| Formula | Symmetry | Method | Remark | Result |
|---|---|---|---|---|
| rhombohedral TiWC2 | R-3m | r²SCAN | - | interband part of Im ε(ω) at a photon energy of 3 eV 12; interband part of Im ε(ω) at a photon energy of 5 eV 11 |
| rhombohedral RbSc(SeO3)(SeO4) | R-3m | r²SCAN | - | electron effective mass for density of states calculations 2.6 m0; 300 K effective density of conduction-band states NC 1e+20 per cm³; splitting between the lowest and second-lowest conduction bands 0.08 eV; hole mass 10 m0; hole DOS effective mass 15 m0; effective density of states for holes at T = 300 K 1.5e+21 per cm³ |
| orthorhombic PuPO | Cmcm | r²SCAN | - | resistivity–mean free path product along the worst axis 40.6 ×10⁻¹⁶ Ω m²; spin polarisation of the current -56 % |
| hexagonal CuAl6Si2 | P-62m | r²SCAN | - | heat of formation 0.05 eV per atom |
| hexagonal Cs6HgS4 | P6_3mc | r2SCAN+rVV10 | - | first-neighbor distance r(Hg–S) 2.64 Å; first-neighbor distance r(Cs–S) 3.39 Å |
| monoclinic Cu5Ge4 | C2 | r²SCAN | - | nearest-neighbour spacing d(Cu–Cu) 2.41 Å; first-neighbor distance r(Cu–Ge) 2.42 Å |
| tetragonal Cs2BaI2Cl2 | I4/mmm | r2SCAN+rVV10 | - | absolute value of the nuclear quadrupole coupling constant of barium 31.1 MHz; highest ν_NQR(Ba) 15.5 MHz; EFG Vzz (I) 0.42 ×10²¹ V/m²; electric field gradient asymmetry η at the iodine nucleus 0.00; absolute value of the nuclear quadrupole coupling constant of iodine 6.97 MHz; highest ν_NQR(I) 2.09 MHz |
| Y6GeBi2Te3 | C2/m | r2SCAN+rVV10 | - | Y-4d N(EF) per eV per Y atom 0.55; Ge-4s N(EF) per eV per Ge atom 0.002; Ge-4p N(EF) per eV per Ge atom 0.067; Bi-6s N(EF) per eV per Bi atom 0.003; Bi-6p N(EF) per eV per Bi atom 0.092; Te-5s N(EF) per eV per Te atom 0.003 |
| rhombohedral Fr4ZnSb2 | R-3m | r2SCAN+rVV10 | - | mean Bader charge on francium atoms 0.68 e; mean Bader charge on zinc atoms -0.10 e; mean Bader charge on antimony atoms -1.32 e |
| rhombohedral Sc4RuRh2 | R-3m | r²SCAN | metallic, and in good metals electrons carry most of the heat | B/G 3.16; P-wave velocity VP 5.12 km/s; vt 2.42 km/s; average elastic wave velocity vm 2.72 km/s; θ_Debye 306 K; κL,min 0.79 W/mK |
| orthorhombic Ca2LaS3 | Immm | r²SCAN | - | volume-specific absorption cross-section σ_abs/V of a small sphere in H₂O (400–700 nm) 6.7 μm²/μm³; volume-specific absorption cross-section σ_abs/V of a small sphere in H₂O (700–1350 nm) 29 μm²/μm³ |
| Nb2Cr4Si3C3 | C2/c | r²SCAN | - | resistivity–mean free path product along the worst axis 24.0 ×10⁻¹⁶ Ω m² |
| trigonal KCdAsBr6 | P312 | r2SCAN+rVV10 | - | absolute value of the nuclear quadrupole coupling constant of bromine 186 MHz; highest ν_NQR(Br) 105 MHz |
| rhombohedral AuBi2As | R3m | HSE | - | calculated band gap 0.00 eV |
| rhombohedral ScIr2Ga4 | R-3m | r²SCAN | - | spectral position of the reflectivity minimum 560 nm; reflectivity at the dip wavelength 43 % |
| tetragonal La2Pt3AuAs4 | P-4m2 | r²SCAN | - | mean Bader charge on lanthanum atoms 1.69 e; mean Bader charge on platinum atoms -0.78 e; mean Bader charge on gold atoms -0.48 e; mean Bader charge on arsenic atoms -0.13 e |